## GaSb, Si<sub>Sb</sub>–v<sub>Sb</sub> center, in its lowest form at each charge
HSE06 results
remark: not checked against measurements
transition level above the valence band top at a hydrostatic volume change of +1.5% (+2/0): 0.191 eV
transition level above the valence band top at +2% biaxial strain in the (001) plane in the most favourable orientation (+2/0): 0.076 eV
transition level above the valence band top at +1% strain under uniaxial stress along [110] in the most favourable orientation (+2/0): 0.081 eV